freestanding ZrO$_{2}$ membrane with (101) faces and 8 cation layers, derived from the polar oIII polymorph (Pca2_1), polar axis c, with 3 HCl taken up on each face per 37 Å² cell; r2SCAN+rVV10 (remark: not checked against measurements; it may have no barrier to the lower form; only metastable); mean bond length of OH bound to 2 cations (inside the film) 2.20 Å; mean Bader charge of OH bound to 2 cations (inside the film) -0.74 e
freestanding HfO$_{2}$ membrane with (001) faces and 12 cation layers, derived from the polar oIII polymorph (Pca2_1), polar axis c, with 2 H2O taken up on each face and 1 × (H⁺ taken off on the positive face and H⁺ added on the negative face) per 26 Å² cell; r2SCAN+rVV10 (remark: not checked against measurements); average cation–OH bond length for 2-fold coordinated OH on the negative polar surface 2.18 angstrom; avg. Bader partial charge of OH (bound to 2 cations, negative polar surface) -0.68 e; average M–H$_{2}$O bond length for H$_{2}$O attached to 1 metal center at the P− surface 2.24 angstrom; average QTAIM charge of H$_{2}$O with 1 cation neighbor at the surface with negative polarization charge -0.02 e
a free-standing (112) film of 6 cation layers cut from anatase (I41/amd) TiO2, with 1 HF taken up on each face per 29 Å² cell; r2SCAN+rVV10 (remark: not checked against measurements); average bond length of surface OH bridging 2 metal atoms 1.99 angstrom; mean QTAIM charge of surface OH with 2 nearest-neighbour cations -0.58 e
a free-standing (111) film of 8 cation layers cut from polar orthorhombic (Pca21) Hf0.5Zr0.5O2, polar axis c, Hf and Zr in alternate planes, with 4 H2O taken up on each face per 45 Å² cell; r2SCAN+rVV10 (remark: not checked against measurements); average cation–OH bond length for 2-fold coordinated OH on the negative polar surface 2.14 angstrom; avg. Bader partial charge of OH (bound to 2 cations, negative polar surface) -0.69 e; mean Bader charge of H2O bound to no cations (at the polarization's negative face) 0.01 e; average M–H$_{2}$O bond length for H$_{2}$O attached to 1 metal center at the P− surface 2.27 angstrom; average QTAIM charge of H$_{2}$O with 1 cation neighbor at the surface with negative polarization charge 0.01 e